First-principles data

Q: What does PBEsol give for ScYLu2O6 (R32) (under an applied pressure of 12 GPa) (remark: doubtful)?
A: The lattice parameter a is 5.605 angstrom, the lattice constant c is 13.53 angstrom, the minimum distance from Lu to its nearest neighbors is 2.097 angstrom and the longest Lu–neighbour distance in the first coordination sphere is 2.135 angstrom.

Q: What does WC give for AuBi3 (P4/mmm) (under an applied pressure of 1 GPa)?
A: The near-Fermi-level density of states (DOS, window half-width ≈ 0.2 eV) is 0.461 states/eV per atom and the average vF is 11.14 10⁵ m/s.